First-principles data

At the PBEsol+DMFT level, Ga substituting for Al in Fe2ZnAl (P4/mmm) (1 in 8) shows a highest long-lived on-site d-electron moment in the paramagnetic (PM) phase of 1.699 Bohr magnetons and an instantaneous d-shell moment (maximum over sites) of 2.217 Bohr magnetons.